formula; symmetry; system; theory; remark; total magnetic moment per atom [μB per atom]; measured
trigonal Ga2 Mn2 Se5; P-3m1, trigonal; freestanding sheet, 1 ML; rVV10; not the ground state; 1.05; -
(10-10)-oriented hexagonal Co1 Ge1 W1 surface; P-62m, hexagonal; film thickness 15.6 Å; PBEsol; -; 0.30; -
tetragonal rubidium tetrachlorochromate(II) (Rb2CrCl4); I4/mmm, tetragonal; (1 0 0) facet, film thickness 12.4 Å; r2SCAN+rVV10; -; 0.57; -
tetragonal manganese disilicide (MnSi2); I4/mmm, tetragonal; (0 0 1) facet, film thickness 7.3 Å; HSE06; -; 0.90; -
orthorhombic O8 Ta1 Ti2 V1; Imm2, orthorhombic; -; HSE06; -; 0.17; -
tetragonal Ir8 Mn1 Re1; P4/m, tetragonal; -; LAK; -; 0.36; -
tetragonal As1 Co2 P1 Sr1; I4mm, tetragonal; -; rMS-RPBEl; -; 0.14; -
(1 0 1)-oriented tetragonal Al4 Co5 Cr1 surface; P4/mmm, tetragonal; film thickness 11.1 Å; r2SCAN; -; 0.54; -
monoclinic Co7 Pt3; C2/m, monoclinic; -; r2SCAN; -; 1.50; -
RuCo2Ni2; C2/m; -; HSE06; -; 1.43; -
cubic Co1 Hf1 Mn1 Nb1; F-43m, cubic; -; r2SCAN; -; 0.29; -
Fe2PtAu; P4/mmm; (110) surface, 7.6 Å film; r2SCAN; -; 1.66; -
Hf2Ir2Co2ZnIn; P-4m2; -; r2SCAN; -; 0.16; -
(11-20)-oriented rhombohedral Ag2 Co1 Cu1 surface; R3m, rhombohedral; film thickness 4.1 Å; HSE06; -; 0.55; -
(1 0 0)-oriented tetragonal Eu1 Rh1 Si3 surface; I4mm, tetragonal; film thickness 6.2 Å; PBEsol; -; 1.37; -
(1 0 0)-oriented tetragonal Mn1 Si1 Sr1 surface; P4/nmm, tetragonal; film thickness 7.9 Å; LDA; -; 0.55; -
Ir1 Ni1 Sr1 Zn1; -; (11-20)-oriented film, thickness of about 8 Å, with substitution of the outermost Ir by Co; vdW-DF2; -; 0.24; -
fcc cobalt; -; -; LDA; -; 1.59; saturation moment per atom 1.7 μB (fcc, bulk phase value)
FeNi2; -; (001) film, about 9 Å thick, with Mn for the outermost Fe; r2SCAN; -; 1.61; -
(1 1 0)-oriented orthorhombic Co1 F3 Na1 surface; Cmcm, orthorhombic; film thickness 5.7 Å; r2SCAN+rVV10; -; 0.60; -
(1 1 0)-oriented tetragonal K2 Ni1 O2 surface; I4/mmm, tetragonal; film thickness 11.1 Å; PBEsol; -; 0.40; -
(1 1 0)-oriented rock salt dysprosium monosulfide surface; -; film thickness 3.9 Å; r2SCAN+SOC; not the ground state; 2.20; -
cubic Al1 Co1 Nb1 Ni1; F-43m, cubic; -; LDA; -; 0.00; -
(1 0 0)-oriented tetragonal Fe2 Ni2 Pd1 surface; P4/mbm, tetragonal; film thickness 10.1 Å; r2SCAN; -; 1.60; -